When hydrogen at an interstitial site in BeCdTe2 (I-42d, No. 122) is calculated with r²SCAN+rVV10, the interstitial hydrogen binding energy is -1.78 eV, the effective volume of one added hydrogen atom is 14.3 Å³ and the change in total magnetization of the cell upon insertion of one H atom is 1 μB.
We ran r2SCAN on interstitial H in Yb6Nb13C18 (R-3m) and found that its interstitial hydrogen binding energy is 0.56 eV, its effective volume of one added hydrogen atom is 3.2 Å³ and its change in total magnetization of the cell upon insertion of one H atom is 0.01 μB.
When hydrogen at an interstitial site in Ru3CoAs8 (P2/m, No. 10) is calculated with r2SCAN (remark: in a cell of 24 atoms), the interstitial hydrogen binding energy is -0.97 eV and the effective volume of one added hydrogen atom is 4.1 Å³.
We ran r2SCAN on hydrogen at an interstitial site in Co2FeTi (P4/mmm, No. 123) and found that its interstitial hydrogen binding energy is 0.03 eV, its effective volume of one added hydrogen atom is 2.3 Å³, its change in total magnetization of the cell upon insertion of one H atom is 0.84 μB and its loss of net moment upon insertion of a single hydrogen atom is -0.84 μB.
We ran r2SCAN on hydrogen at an interstitial site in TaHfMgN3 (R3m, No. 160) and found that its interstitial hydrogen binding energy is -0.32 eV, its effective volume of one added hydrogen atom is 1.1 Å³ and its change in total magnetization of the cell upon insertion of one H atom is 0.00 μB.
We ran r2SCAN on interstitial H in LiSi2N3 (Cmc21) and found that its interstitial hydrogen binding energy is -2.94 eV, its effective volume of one added hydrogen atom is 2.6 Å³ and its change in total magnetization of the cell upon insertion of one H atom is 1 μB.
We ran r2SCAN on hydrogen at an interstitial site in GaMg3N (Pm-3m, No. 221) and found that its interstitial hydrogen binding energy is -0.11 eV, its effective volume of one added hydrogen atom is 0.8 Å³ and its change in total magnetization of the cell upon insertion of one H atom is 0.00 μB.
When hydrogen at an interstitial site in InZn5Te6 (R3m, No. 160) is calculated with r2SCAN, the interstitial hydrogen binding energy is -0.74 eV and the effective volume of one added hydrogen atom is 11.0 Å³.